DFT results

BaSrHg4 in P6/mmm by DFT (r2SCAN) → absorption of a small sphere in water (400 to 700 nm) 26 μm²/μm³, absorption of a small sphere in water (700 to 1350 nm) 7.8 μm²/μm³
As1 Ge1 Na1 Rh2 in I4mm by DFT (r2SCAN) → electrons per atom (filled shells, As 4s) 1.6, band centre from the Fermi level (filled shells, As 4s) -12.02 eV, electrons per atom (filled shells, As 4p) 3.5, band centre from the Fermi level (filled shells, As 4p) -4.41 eV
Ca6AgAu3 in P21/m by DFT (r2SCAN) → field gradient Vzz (Ag) 2.99 ×10²¹ V/m², field gradient's asymmetry (Ag) 0.56
H9 Li15 N8 in Pc by DFT (r2SCAN) → hole mass (along c) 3.3 m_e, hole mass (along a) 5.6 m_e, hole mass (along b) 7.3 m_e
LaYGa6 in P-6m2 by DFT (r2SCAN) → electrons per atom (filled shells, La 5d) 2.4, band centre from the Fermi level (filled shells, La 5d) -2.41 eV, electrons per atom (filled shells, La 4f) 0.2, band centre from the Fermi level (filled shells, La 4f) -1.51 eV, electrons per atom (filled shells, Y 4d) 2.1, band centre from the Fermi level (filled shells, Y 4d) -2.23 eV
Cr2Ni3Rh3 in Pmmm by DFT (r2SCAN) → magnetisation 0.24 T, spin polarisation at Fermi level 71 %
Rh2AuAl3 in P4/mmm by DFT (r2SCAN) → unscreened plasma energy of free electrons 5.67 eV, least unscreened plasma energy over polarisations 5.52 eV, lowest plasmon 19.08 eV, plasmonic quality −ε1/ε2 at 633 nm 0.86, sunlight absorbed by an opaque piece 36 %, daylight through a 10 nm film 39 %
Au1 Mn1 Sb2 in Pm by DFT (r2SCAN) → elastic constant (C11) 103 GPa, elastic constant (C12) 72.8 GPa, elastic constant (C13) 44.0 GPa, elastic constant (C22) 97.8 GPa, elastic constant (C23) 45.1 GPa, elastic constant (C33) 130 GPa
Br8 Hg2 K1 V1 in P-1 by r2SCAN+rVV10 shifted to the HSE06 gap → refractive index at 589 nm (at 31° from b) 1.97, refractive index at 589 nm (at 34° from a) 2.05, refractive index at 589 nm (at 27° from c) 2.19
Mg3 Mn1 N3 in Cmcm by r2SCAN shifted to the HSE06 gap → refractive index at 589 nm (along a) 3.08, refractive index at 589 nm (along b) 2.75, refractive index at 589 nm (along c) 2.58
Gd3YO6 in Cmc21 by DFT (r2SCAN) → volume 14.7 Å³/atom
Au1 Pd1 Pt1 Te4 in Imma by r2SCAN+rVV10 → states at the Fermi level 0.35 per eV per atom
Ce1 Cs1 S1 Te1 in P-6m2 by r2SCAN+rVV10 shifted to the HSE06 gap → refractive index at 589 nm (across c) 2.39, refractive index at 589 nm (along c) 2.27
As3 Fe2 Li3 O12 in P21/c by r2SCAN+U → electron mass (along a) 23 m_e
C20H16O2 in P-1 by r2SCAN+rVV10 → electron mass (at 12° from [110]) 8.6 m_e, electron mass (at 17° from [1−10]) 19 m_e
hexagonal K2SiF6 by DFT (r2SCAN) → shear modulus 15.9 GPa, Young's modulus 40.5 GPa, Poisson ratio 0.28, density 2.95 g/cm³, hydrostatic bulk modulus 30.3 GPa, universal anisotropy index 0.03; vs lab value: K2SiF6 (hieratite, Fm-3m): density = 2.665 g/cm³
Cu1 Mo3 N1 Pt1 in P213 by DFT (r2SCAN) → reflectance (450 nm) 61 %, reflectance (550 nm) 65 %, reflectance (633 nm) 65 %, reflectance (650 nm) 65 %
C3 Nb2 Si3 Ta4 in C2/c by DFT (r2SCAN) → electrons per atom (filled shells, C 2p) 3.2, band centre from the Fermi level (filled shells, C 2p) -4.98 eV
Ca1 Cl8 Na2 Np1 in P2/m by r2SCAN+rVV10 → sizes of spin moments (with spin-orbit coupling, Np) 2.71 μB, net spin moment (with spin-orbit coupling) 2.87 μB per formula unit
Ga1 Ni2 Y2 in Immm by DFT (r2SCAN) → volume 18.4 Å³/atom
F8 La2 Pb1 in C2/m by DFT (r2SCAN) → distance to the next valence band 1.14 eV
Co9 Fe1 O20 in P-1 by r2SCAN+U+rVV10 shifted to the HSE06 gap → refractive index at long wavelengths 2.90, electronic permittivity 8.38, refractive index at 589 nm 3.18, birefringence at long wavelengths 0.880, birefringence at 589 nm 0.914, onset of direct absorption at 1 per μm 1.74 eV
B1 Cs1 K2 P2 in C2/c by r2SCAN+rVV10 → formation energy -0.55 eV/atom
Cl6 Cs2 Rb1 U1 in Pmmn by hybrid DFT (HSE06) → sizes of the largest moments within atomic spheres (U) 2.71 μB
Sc7Mg5 in Cm by DFT (r2SCAN) → bulk modulus 49 GPa
Y5Pd2Sn in I4/mcm by DFT (r2SCAN) → electrons outside the atoms per formula unit 0.24
Bi1 Sb1 Ti4 in I4mm by DFT (r2SCAN) → shear modulus 40.9 GPa, Young's modulus 107 GPa, Poisson ratio 0.31, density 7.26 g/cm³, hydrostatic bulk modulus 89.8 GPa, universal anisotropy index 1.4
ordered PtIn0.5Ga0.5 in Pmmn by DFT (r2SCAN) → mean Bader basin volume (Pt) 22.0 Å³, mean Bader basin volume (In) 17.3 Å³, mean Bader basin volume (Ga) 12.3 Å³
Ag2 Cl8 K1 Mo1 in P-1 by r2SCAN+U+rVV10 → field gradient Vzz (K) -1.58 ×10²¹ V/m², field gradient's asymmetry (K) 0.46, quadrupole coupling size (K) 2.31 MHz, highest NQR line (K) 1.19 MHz, field gradient Vzz (Ag) 2.79 ×10²¹ V/m², field gradient's asymmetry (Ag) 0.95
B7 Co3 I1 O13 in R3c by r2SCAN+U shifted to the HSE06 gap → refractive index at long wavelengths 1.86, electronic permittivity 3.45, refractive index at 589 nm 1.89, birefringence at long wavelengths 0.005, birefringence at 589 nm 0.005, Abbe number 37
NaGdW2O8 in I-4 by DFT (r2SCAN) → gap slope with pressure 5.2 meV/GPa, theoretical gap slope with log volume -0.43 eV, theoretical least direct gap slope with log volume -0.32 eV, log moment slope with log volume 0.01, hydrostatic bulk modulus 82.4 GPa
Au1 Ge1 La3 Se7 in P63 by r2SCAN+rVV10 → electron density of states mass 1.0 m_e, effective density of conduction states at 300 K 2.5e+19 per cm³, distance to the next conduction band 0.33 eV, hole mass 1.1 m_e, hole density of states mass 2.0 m_e, effective density of valence states at 300 K 6.9e+19 per cm³